1. FrYO2 (space group P63/mmc), (11-20) surface, 7.1 Å film: DFT (r2SCAN) ionization energy 3.09 eV
2. Ir<sub>2</sub>Cu<sub>3</sub>Al<sub>3</sub> (11-20) surface (space group P3m1), 10.4 Å film: r2SCAN+SOC work function 4.72 eV
3. Nb<sub>3</sub>In (110) surface (space group P4/mmm), 7.2 Å film: DFT (r2SCAN) mean distance to the nearest neighbour 2.797 Å, distance between the film's outermost nuclei 5.362 Å, shortest distance between two atoms 2.685 Å
4. zircon-type HfSiO<sub>4</sub>, Cu-for-Hf substitution, 1 in 8: DFT (r2SCAN) lattice constant a 6.547 Å, lattice constant c 6.008 Å, mean distance from the doped site to its 8 nearest neighbours 2.229 Å, change in volume per atom -0.444 %
5. CaRuRhC<sub>2</sub> (100) surface (space group I-4m2), 7.4 Å film: hybrid DFT (HSE06) (remark: doubtful) work function 4.61 eV
6. Cd4ZnSeTe4 (space group Cm), (010) surface, 8.9 Å film: r2SCAN+D4 ionization energy 5.62 eV
7. La<sub>2</sub>Rh<sub>2</sub>In (space group P4/mbm), Ce-for-La substitution, 1 in 12: r2SCAN+SOC density of states within about 0.4 eV of the Fermi level 0.654 states/eV per atom
8. Ta<sub>5</sub>Mn<sub>4</sub>Fe (space group P4/mmm): hybrid DFT (HSE06) magnetic moment 0.11 μB per atom
9. 21R-SiC, Bi-for-Si substitution (site 2 of 7), 4.76% Bi: DFT (PBEsol) (remark: doubtful) calculated widest gap near the Fermi level 1.492 eV; vs observed: undoped SiC (21R, R3m): band gap 2.86 eV (exciton energy gap, at 4.2 or 6 K)
10. NaLiBe<sub>2</sub>As<sub>2</sub> (space group P-3m1), neutral Na vacancy defect, 54-atom cell, from the pure elements: DFT (r2SCAN) (remark: doubtful) formation energy 2.19 eV
11. φ-AgIn2 (space group I4/mcm), Na substituting for In, 1 in 16: DFT (r2SCAN) mean distance from the doped site to its 15 nearest neighbours 3.387 Å, change in volume per atom 0.196 %
12. Zn3In2Se6 (space group R3): AM05 calculated band gap 0.89 eV
13. CdGaBiTe (space group Cm): r2SCAN+SOC density of states within about 0.4 eV of the Fermi level 0.044 states/eV per atom
14. Ba<sub>5</sub>Sr<sub>2</sub> (space group R-3m): DFT (r2SCAN) density of states within about 0.2 eV of the Fermi level 1.287 states/eV per atom
15. MnIr<sub>3</sub> (11-20) surface (space group P-6m2), 8.0 Å film: DFT-LDA (remark: doubtful) work function 4.74 eV
16. Cs2NiBr5 (space group I4mm), (100) surface, 11.3 Å film: DFT (PBEsol) magnetic moment 0.12 μB per atom
17. BiVO<sub>4</sub> (100) surface (space group C2), 12.6 Å film: MS2 calculated band gap 3.06 eV
18. SrAg4 (space group I4/mmm), (100) surface, 8.6 Å film: hybrid DFT (HSE06) (remark: doubtful: it includes the strain energy of another functional's geometry) surface energy 0.63 J/m²
19. Ga2Al2Te5Se (space group P1): TASK calculated band gap 1.51 eV
20. Ba<sub>3</sub>CaMg (001) surface (space group Cmcm), 12.5 Å film: hybrid DFT (HSE06) calculated band gap 0.00 eV
21. Sc3PtGa5 (space group P-62m), (10-10) surface, 11.4 Å film: DFT (r2SCAN) work function 3.80 eV
22. HfZrS<sub>2</sub>Te<sub>2</sub> (space group C2/m): optB88-vdW density of states within about 0.2 eV of the Fermi level 0.137 states/eV per atom
23. ZrPdAg (100) surface (space group I4mm), 8.7 Å film: hybrid DFT (HSE06) (remark: doubtful: it includes the strain energy of another functional's geometry) surface energy 2.02 J/m²
24. ThS<sub>2</sub> (space group Fm-3m), neutral S vacancy defect, 48-atom cell, S-rich: DFT (PBEsol) formation energy 4.14 eV
25. HfAuIn (11-20) surface (space group P-6m2), 9.3 Å film: hybrid DFT (HSE06) (remark: doubtful: it includes the strain energy of another functional's geometry) surface energy 1.29 J/m²
26. Fe<sub>2</sub>Ir<sub>5</sub>Ni<sub>2</sub> (110) surface (space group C2/m), 10.6 Å film: HISS (remark: not the ground state) magnetic moment 1.23 μB per atom
27. Ti<sub>5</sub>NbAl<sub>2</sub>C<sub>4</sub> (space group P3m1), neutral Nb vacancy defect, 48-atom cell, from the pure elements: DFT-LDA (remark: doubtful: it includes the strain energy of another functional's geometry) formation energy 5.27 eV
28. MgHg<sub>2</sub>S<sub>3</sub> (space group Imm2): PET-MAD-S 1.6 (machine-learned potential) volume 24.9 Å³ per atom
29. In<sub>3</sub>GaAl<sub>4</sub>As<sub>8</sub> (space group Pm): rSCAN (remark: doubtful: it includes the strain energy of another functional's geometry) formation energy -0.50 eV per atom
30. Ba<sub>2</sub>Au<sub>4</sub>Ga<sub>3</sub>Sb (space group C222), K-for-Ba substitution, 1 in 6: hybrid DFT (HSE06) density of states within about 0.4 eV of the Fermi level 0.358 states/eV per atom
31. RbNaHg<sub>2</sub>Br<sub>6</sub> (space group R-3): PET-OMat-S (machine-learned potential) bulk modulus 10 GPa
32. CaLa4Se5 (space group I4/m), Te substituting for Se (next to 1 Ca and 5 La), 1 in 15: r2SCAN+D3(BJ) substitution energy 1.06 eV